| crystal | space group | system | method | remark | surface energy σ [J/m2] |
|---|---|---|---|---|---|
| lanthanum holmium silicide LaHo2Si4 | Immm | (100) surface plane | r2SCAN meta-GGA | - | 1.08 |
| Zn2O(SO4) | C2/m | (10-1) surface plane | r2SCAN+rVV10 | - | 0.62 |
| potassium copper tin telluride K2Cu2SnTe4 | Fmm2 | (110) surface plane | r2SCAN+rVV10 | - | 0.33 |
| Ni3In6Pb | Pmmn | (012) surface, no spin | r2SCAN meta-GGA | - | 0.72 |
| CaAg2Bi2 | P4/nmm | (111) surface | r2SCAN meta-GGA | perhaps lowered by a distortion | 0.41 |
| TbPd2Sn | Fm-3m | (210) surface | r2SCAN meta-GGA | - | 1.26 |
| Ni3B | Pnma | (301) surface, no spin | r2SCAN+rVV10 | - | 3.06 |
| Mo3Zn2N | P4132 | (111) surface | r2SCAN meta-GGA | - | 2.26 |
| intermetallic CeZn2Al2 | I4/mmm | (112) surface plane | r2SCAN meta-GGA | - | 1.21 |
| lanthanum gold telluride La5AuTe4 | I4/m | (001) surface plane | r2SCAN+rVV10 | - | 0.66 |
| delta-Y2S3 | - | (10-2) surface plane | r2SCAN meta-GGA | - | 0.48 |
| intermetallic LaCu5Sn | Pnma | (011) surface plane | r2SCAN meta-GGA | - | 1.23 |
| intermetallic Zr7Pd3 | P63mc | (21-31) surface plane | r2SCAN meta-GGA | - | 1.71 |
| ordered HgSe0.5S0.5 | P-4m2 | (001) surface plane | r2SCAN+rVV10 | - | 0.28 |
| Zr4Pt2N | Fd-3m | (100) surface | r2SCAN meta-GGA | - | 2.14 |
| intermetallic NbW4 | C2/m | (20-1) surface plane | r2SCAN meta-GGA | - | 3.58 |
| Ba(SCN)2 | C2/c | (100) surface | r2SCAN meta-GGA | - | 0.18 |
| AuSn3Se2 | I4/mmm | (001) surface | r2SCAN+rVV10 | - | 0.38 |
| intermetallic Zr2V3Ru | P63/mmc | (11-20) surface plane | r2SCAN meta-GGA | - | 2.39 |
| Cd3Te2Se | I-4m2 | (001) surface | r2SCAN+rVV10 | may be polar | 1.32 |
| intermetallic Ni3Pt2 | P-1 | (101) surface plane | r2SCAN meta-GGA | - | 1.84 |
| intermetallic MgNiIn | Fddd | (013) surface plane, no spin | DFT (PBEsol) | - | 1.12 |
| HfRh3B | Pm-3m | (221) surface | DFT (PBEsol) | - | 2.58 |
| Ag2CdGeTe3Se | P1 | (100) surface plane | r2SCAN meta-GGA | - | 0.27 |
| SrBe2P2 | I4/mmm | (103) surface | r2SCAN meta-GGA | - | 0.57 |
| HoMgNi | P-62m | (21-30) surface, no spin | DFT (PBEsol) | - | 1.24 |
| intermetallic Y3Rh2Au3 | P-62m | (20-21) surface plane | r2SCAN meta-GGA | - | 1.21 |
| Ga16MoSi15O48 | P312 | (110) surface plane | r2SCAN meta-GGA | - | 1.22 |
| gamma-Sr3WO6 | - | (13-1) surface plane | r2SCAN meta-GGA | perhaps lowered by a distortion | 0.98 |
| Ba3SrSb2O9 | P-1 | (110) surface | r2SCAN meta-GGA | - | 1.02 |
| barium manganese vanadium oxide BaMn2V2O8 | I41/acd | (101) surface plane | r2SCAN+U | - | 0.72 |
| intermetallic BaZn11 | I41/amd | (100) surface plane | r2SCAN meta-GGA | - | 0.97 |